Simulation summary

With r2SCAN+rVV10 with HSE06 band edges, we obtain for S on Sb's site in AlSb [F-43m] (remark: this method missed its lab check on levels) a zero-phonon line (ZPL) for hole capture at q = 0 of 1.50 eV, a lattice relaxation energy for hole capture by the 0 charge state of 0.10 eV and a full width at half maximum of the emission band at 300 K for hole capture at charge 0 of 0.17 eV.